DFT results

crystal, case, method, remark, net growth per cycle (GPC) of Si at 400 °C [atoms/nm²], net growth per cycle (GPC) of Ta at 400 °C [atoms/nm²]
"thermal ALD of TaSi2 on Si-terminated TaSi2(10-12) from TaCp(CO)4, then SiHCl3, then H2", "doses: 10 Pa for 2 s then 100 Pa for 10 s then 100 Pa for 10 s, with 5 s purges", a mean-field microkinetic model on RPBE//rev-vdW-DF2 (worse than guessing on published processes), "this model missed its lab check; the model has no sink for the precursor's carbon, so any that stays limits growth; saturation is unsure, as dense layers rebuild the surface; no growth of TaSi2; that may be false, as this functional puts deposition too far uphill; not yet steady", -0.0060, 0.00